Calculated properties

DD-r2SCANH with spin-orbit coupling gives Sr6CaHf(BO3)6 in R-3, #148 a theoretical VBM–CBM gap of 8.29 eV.
r2SCAN gives NdCu4Si2 in Cmmm (remark: 4f moments left out) a magnetic moment of 0.00 μB per atom.
r2SCAN+rVV10 gives a neutral Ag vacancy defect in AgCd2AlSe4 in I-42m, #121 a vacancy-induced change in total magnetic moment of 0.00 Bohr magnetons.
r2SCAN gives DyMnGe in Pnma, #62 a mass per unit volume of 8.14 g/cm^3, an energy above the convex hull of competing phases of -13 meV per atom and a DOS at the Fermi level of 0.84 per eV per atom.